First-principles data

We ran DFT-PBEsol on Ti₂S in P-3m1 (remark: doubtful) and found that its ⟨v_F⟩ is 2.188 10⁵ m/s, its ħω_p (directional average) is 2.139 eV, its Drude ħω_p (ab-plane component) is 2.089 eV, its product of resistivity and electron mean free path, averaged over directions is 29.11 10⁻¹⁶ Ω m² and its basal-plane ρλ is 30.19 10⁻¹⁶ Ω m².
When PtCuAl₂ in P-6m2 is calculated with DFT-HSE06 (remark: doubtful), the ⟨v_F⟩ is 9.335 10⁵ m/s.
When SrPb2Bi in P4/mmm (+0.8% biaxial strain in the (110) plane) is calculated with vdW-DF-C09, the ⟨v_F⟩ is 6.347 10⁵ m/s, the total energy per atom referenced to zero strain is 1.027 meV/atom and the ⟨σ_∥⟩ (tension positive) is 0.635 GPa.
When ZrRuZn2 in P4/mmm (on the lattice of ZrRuAu2) is calculated with DFT-HSE06 (remark: doubtful), the ⟨v_F⟩ is 5.047 10⁵ m/s.
We ran r2SCAN-L on SnAuAgIn in I-4m2 (remark: doubtful) and found that its ⟨v_F⟩ is 9.376 10⁵ m/s.
We ran DFT-PBEsol on ZnPt in Pm-3m (remark: doubtful) and found that its ⟨v_F⟩ is 5.454 10⁵ m/s.
When HfTaAl₂ in P4/mmm is calculated with DFT-r2SCAN (remark: doubtful), the ⟨v_F⟩ is 5.617 10⁵ m/s.
We ran BLYP on hcp gold in P6₃/mmc (remark: doubtful) and found that its ⟨v_F⟩ is 13.49 10⁵ m/s.
When SrYAg₂ in P4/mmm (in the SrCaAg₂ lattice) is calculated with HSEsol, the ⟨v_F⟩ is 5.317 10⁵ m/s.
We ran DFT-PBEsol on Cu2GaSi in P4/mmm (remark: doubtful) and found that its ⟨v_F⟩ is 8.936 10⁵ m/s.
We ran DFT-HSE06 on ScZrRh₂ in P4/mmm (remark: doubtful) and found that its ⟨v_F⟩ is 4.427 10⁵ m/s.
When MgCuIn in I4mm is calculated with DFT (LDA) (remark: doubtful), the ⟨v_F⟩ is 9.578 10⁵ m/s.
When L12 Pt₃Cu in Pm-3m is calculated with rSCAN (remark: doubtful), the ⟨v_F⟩ is 4.214 10⁵ m/s.
We ran r2SCAN+rVV10 on L12 TiPd₃ (biaxial ε_∥ = +0.75%, (111) plane) and found that its ⟨v_F⟩ is 2.274 10⁵ m/s, its total energy per atom referenced to zero strain is 1.945 meV/atom and its ⟨σ_∥⟩ (tension positive) is 2.965 GPa.
When zirconium monosulfide (ZrS) in P4/nmm (biaxial ε_∥ = +2%, (001) plane) is calculated with DFT-r2SCAN (remark: doubtful), the ⟨v_F⟩ is 4.984 10⁵ m/s and the total energy per atom referenced to zero strain is 13.55 meV/atom.
When Pd₃Cu in I4/mmm is calculated with DFT-r2SCAN, the ⟨v_F⟩ is 2.444 10⁵ m/s, the ħω_p (directional average) is 5.060 eV, the Drude ħω_p (ab-plane component) is 5.442 eV, the intraband plasma frequency ω_p (E ∥ c) is 4.191 eV, the product of resistivity and electron mean free path, averaged over directions is 7.675 10⁻¹⁶ Ω m² and the basal-plane ρλ is 6.982 10⁻¹⁶ Ω m².
When TiNbAl₂ in Fm-3m (in the TiNbRu₂ lattice) is calculated with WC+SOC, the ⟨v_F⟩ is 3.631 10⁵ m/s.
We ran LAK on ZrInSi₂ in P4/mmm (remark: doubtful) and found that its ⟨v_F⟩ is 6.714 10⁵ m/s.
We ran HSEsol on TaMoW₂ in Fm-3m (remark: doubtful) and found that its ⟨v_F⟩ is 9.453 10⁵ m/s.
When B2 MnPd (biaxial ε_∥ = +1%, (110) plane) is calculated with DFT-r2SCAN (remark: not the ground state; doubtful), the ⟨v_F⟩ is 5.514 10⁵ m/s.
We ran DFT-PBEsol on PdCuSi2 in P4/mmm (remark: doubtful) and found that its ⟨v_F⟩ is 7.700 10⁵ m/s.
When lanthanum dibromide (LaBr₂) in R3m (biaxially strained by +2.4% in the (0001) plane, cell otherwise fixed) is calculated with r2SCAN+D3(BJ), the ⟨v_F⟩ is 0.954 10⁵ m/s, the total energy per atom referenced to zero strain is 7.898 meV/atom and the ⟨σ_∥⟩ (tension positive) is 1.410 GPa.
We ran HISS on hcp aluminum (uniaxial [0001] strain of +1.6%, laterally clamped) and found that its ⟨v_F⟩ is 16.95 10⁵ m/s and its uniaxial normal stress (compression negative) is 2.776 GPa.
We ran vdW-DF3-opt2 on HfAuMg₂ in F-43m (remark: doubtful) and found that its ⟨v_F⟩ is 4.983 10⁵ m/s.
When Pd₂InSn in P4/mmm (in the Pd₂InAl lattice) is calculated with N12 (remark: doubtful), the ⟨v_F⟩ is 8.061 10⁵ m/s and the intraband plasma frequency ω_p (E ∥ c) is 6.652 eV.
We ran DFT-r2SCAN on SrZrPd₂ in P4/mmm (remark: doubtful) and found that its ⟨v_F⟩ is 4.249 10⁵ m/s.
We ran DFT-r2SCAN on Y₂CuNi in P4/mmm (remark: doubtful) and found that its ⟨v_F⟩ is 5.490 10⁵ m/s.
We ran r2SCAN+SOC on TiMo₂Ga in P4/mmm (remark: doubtful) and found that its ⟨v_F⟩ is 5.390 10⁵ m/s.
We ran SCAN+rVV10 on Ag2SiSn in P4/mmm (on the lattice of Ag2GaSn) (remark: doubtful) and found that its ⟨v_F⟩ is 11.26 10⁵ m/s.
We ran DFT-PBEsol on AgIn in Cmcm (remark: doubtful) and found that its ⟨v_F⟩ is 10.55 10⁵ m/s.
When Ca₂LaSc in P4mm is calculated with DFT (LDA) (remark: doubtful), the ⟨v_F⟩ is 1.596 10⁵ m/s.
When dititanium carbide (Ti₂C) in P-3m1 is calculated with r2SCAN+SOC (remark: doubtful), the ⟨v_F⟩ is 2.681 10⁵ m/s.